Within SevenNet-0 (machine-learned potential), ordered Ga0.4Al0.6P0.8As0.2 (space group Imm2) (-1.2% biaxial strain in the (010) plane) is found to have an energy relative to the unstrained cell of 2.554 meV/atom and a mean in-plane stress, positive in tension of -1.613 GPa.
KLa2NbO6 (space group C2/m) (-2% biaxial strain in the (001) plane) was studied in PET-MAD-S 1.6 (machine-learned potential), where its energy relative to the unstrained cell equals 7.881 meV/atom and its mean in-plane stress, positive in tension equals -4.091 GPa.